When an O atom (bonded to 2 In and 2 Ga; 3.39 Å from the defect) at an O vacancy (charge 0; the missing O was bonded to 1 In, 1 Ga and 2 Zn; nearest metals Ga at 1.5 Å, Zn at 1.5 Å, In at 2.2 Å, Zn at 2.5 Å and Zn at 3.6 Å) in a-InGaZnO4 model prepared by cooling at 3 K/ps is calculated with HSE06 on r2SCAN geometries (remark: such values missed their lab check; a learned potential made the glass), the quadrupole coupling C_Q of ¹⁷O is -1.93 MHz.